Computed values

Sr2AuGe (Amm2, orthorhombic) / DFT-r2SCAN / average volume per atom 29.7 Å³ per atom
LuZr3N4 (Pm-3m, cubic) / HSEsol / mean density of states in a window of roughly ±0.2 eV centred on E_F 0.217 states/eV per atom
VMo2 (I4/mmm, tetragonal) / DFT-r2SCAN / average volume per atom 14.8 Å³ per atom
MgZn5Te6 (P3m1, trigonal) / DFT-HSE06 / computed bandgap 2.25 eV
Li4HfS4 (I-42m, tetragonal) / DFT-r2SCAN / average volume per atom 21.8 Å³ per atom
MgZnO2 (P3m1, trigonal) / mTASK / computed bandgap 3.52 eV [lab value: Mg0.5Zn0.5O (alloy): band gap 4.5 eV (film, metastable solid solution)]
BaCu2Al (R-3m, rhombohedral) / DFT-r2SCAN / mean density of states in a window of roughly ±0.2 eV centred on E_F 0.495 states/eV per atom / mean Fermi speed 5.970 10⁵ m/s
TaRhNiLi (I-4m2) / DFT-PBEsol / bulk modulus B_0 183 GPa
InAl4PAs4 (Cm, monoclinic) / PET-OMAD-S (machine-learned potential) / VRH shear modulus G 34.36 GPa / E_Hill 88.08 GPa / VRH Poisson's ratio 0.282 / Vickers hardness (empirical model) 5.189 GPa / longitudinal acoustic velocity (polycrystalline average) 5.354 km/s / v_t (polycrystal) 2.952 km/s
CsYHgBr6 (P312), at 3 GPa / DFT-PBEsol / computed bandgap 1.83 eV
Sr4HfPbO8 (P2/m, monoclinic), sheared by +2.25% between the [001] and [010] axes / DFT-r2SCAN / lowest optical-branch frequency at the BZ center (negative for an imaginary mode) 32.03 cm^-1 / orientationally averaged electronic relative permittivity ε_r,∞ 3.957 / directionally averaged long-wavelength refractive index 1.989
Nb3Ta2Mo4 (P-3m1) / rev-vdW-DF2 / computed bandgap 0.00 eV